Calculated properties

Q: What does r2SCAN give for TiNiRh4Zn2 (P4/mmm)?
A: The colour parameter L* is 82, the CIE a* is -1, the CIELAB b* is 1 and the chroma C* is 1.

Task: estimate the r2SCAN result for Ca6AuIn2 (P42/mnm).
Answer: colour parameter L* 85, CIE a* 1, CIELAB b* 3 and chroma C* 3